{"compound": "DyAgPb", "space_group": "P63mc", "system": "(0001) surface, ending in half a plane of Dy over Ag", "method": "r2SCAN meta-GGA", "work function φ [eV]": 2.58}
{"compound": "SnIn2Mg", "space_group": "P4mm, #99", "system": "(101)-oriented surface, terminated by In over Sn", "method": "r2SCAN meta-GGA", "work function φ [eV]": 3.96}
{"compound": "Bi2Ni2ZrMg", "space_group": "I-42d, #122", "system": "(101)-oriented surface, terminated by MgBi over Ni", "method": "r2SCAN meta-GGA", "work function φ [eV]": 4.09}
{"compound": "NbCrGe", "space_group": "P-62m", "system": "(10-10) surface, ending in Nb over Ge", "method": "r2SCAN meta-GGA", "work function φ [eV]": 4.10}